First-principles data

Bi$_2$RuZr$_6$ (No. 157) / vdW-DF2 / density of states within about 0.4 eV of the Fermi level 0.959 states/eV per atom
Al$_7$Sr$_3$Zn$_2$ (No. 12), neutral missing Sr atom (16-fold site), 36-atom cell / optB88-vdW / density of states within about 0.4 eV of the Fermi level 0.377 states/eV per atom
ordered TiTa$_{0.5}$Nb$_{0.5}$N$_2$ (No. 139), S at the N position (next to 1 Nb, 1 Ta and 4 Ti), 1 in 20 / r²SCAN / density of states within about 0.4 eV of the Fermi level 0.416 states/eV per atom
Mg2Ge (P31m) / HISS / density of states within about 0.4 eV of the Fermi level 0.148 states/eV per atom
Ba4Sr4Ca5 (I4/m) / r²SCAN / density of states within about 0.4 eV of the Fermi level 1.392 states/eV per atom
NiCuAl2 (Fm-3m), Zn substituting for Cu, 1 in 8 / r²SCAN+SOC / density of states within about 0.4 eV of the Fermi level 0.218 states/eV per atom
InNTi$_2$ MAX phase, As at the In position, 25% As / HSE06 / density of states within about 0.4 eV of the Fermi level 0.385 states/eV per atom
Al$_2$Co (No. 123) / LDA / density of states within about 0.4 eV of the Fermi level 0.457 states/eV per atom
CuRh$_2$ (No. 164), neutral missing Cu atom, 27-atom cell / HSE12s / density of states within about 0.4 eV of the Fermi level 0.840 states/eV per atom
full-Heusler HfNi$_2$Sn (No. 225), Sc at the Hf position, 1 in 8 / PBEsol / density of states within about 0.4 eV of the Fermi level 0.543 states/eV per atom
Au$_3$SnSr$_2$Zn$_4$ (No. 115), neutral missing Zn atom (site 2 of 3), 30-atom cell / r²SCAN / density of states within about 0.4 eV of the Fermi level 0.398 states/eV per atom
C$_5$MoTa$_2$Zr$_2$ (No. 12), neutral missing C atom (next to 3 Mo and 3 Zr), 30-atom cell / MS-B86bl / density of states within about 0.4 eV of the Fermi level 0.328 states/eV per atom
ScCuGe (P31m), Sn substituting for Ge (next to 3 Cu and 6 Sc), 1 in 9 / HSE06 / density of states within about 0.4 eV of the Fermi level 0.128 states/eV per atom
SbTeU (No. 129), neutral missing Te atom, 24-atom cell / PBEsol / density of states within about 0.4 eV of the Fermi level 2.302 states/eV per atom / spin polarisation near the Fermi level 85.99 % / net spin moment of the cell 22.14 μB / largest spin moment on one atom 2.437 μB
C$_4$PSi$_{27}$ (No. 1), middle pair / PBEsol / density of states within about 0.4 eV of the Fermi level 0.143 states/eV per atom / interaction energy of the pair (negative for attraction) 0.285 eV
Hf$_3$N$_4$Sr (No. 194) / r²SCAN+SOC / density of states within about 0.4 eV of the Fermi level 0.240 states/eV per atom
TiMoC2 (R-3m), Nb substituting for Mo, 1 in 7 / WC / density of states within about 0.4 eV of the Fermi level 0.349 states/eV per atom
NbO$_4$V (No. 119), P at the O position (next to 1 Nb and 2 V), 1 in 20 / EV93 / density of states within about 0.4 eV of the Fermi level 0.315 states/eV per atom / spin polarisation near the Fermi level 71.76 % / net spin moment of the cell 6.498 μB / largest spin moment on one atom 1.794 μB
CGeSi (No. 1), neutral Si-on-Ge antisite (site 4 of 4), 48-atom cell / optPBE-vdW / density of states within about 0.4 eV of the Fermi level 0.148 states/eV per atom
O$_6$RuSr$_2$Ti (No. 225), vanadium at the Ru position, 1 in 4 / PBEsol / density of states within about 0.4 eV of the Fermi level 0.252 states/eV per atom / spin polarisation near the Fermi level -50.97 % / net spin moment of the cell 4.935 μB / largest spin moment on one atom 0.996 μB
Au3Cu (Pm-3m), Re substituting for Cu, 1 in 8 / vdW-DF3-opt1 / density of states within about 0.4 eV of the Fermi level 0.457 states/eV per atom
Mo$_5$Ta$_4$ (No. 139), Zr at the Ta position, 1 in 12 / r²SCAN / density of states within about 0.4 eV of the Fermi level 0.679 states/eV per atom
CaLa$_2$Mg (No. 123), Sr at the Ca position, 1 in 8 / PBEsol / density of states within about 0.4 eV of the Fermi level 1.245 states/eV per atom
Ge$_3$Y$_5$ (No. 193), Sn at the Ge position, 1 in 12 / HSEsol / density of states within about 0.4 eV of the Fermi level 0.418 states/eV per atom